{"formula": "amorphous In-Ga-Zn oxide (In:Ga:Zn = 4:1:1)", "case": "O atom (bonded to 4 In; 2.64 Å from the defect) at an O vacancy holding two H (charge 0; as two H on metals; the missing O was bonded to 4 In; nearest metals In at 2.1 Å, In at 2.2 Å, In at 2.3 Å, In at 2.4 Å and Ga at 3.2 Å)", "xc": "r²SCAN", "remark": "such values missed their lab check; a learned potential made the glass", "¹⁷O quadrupole coupling constant (C_Q) [MHz]": 2.33, "electric-field-gradient (EFG) asymmetry η": 0.69}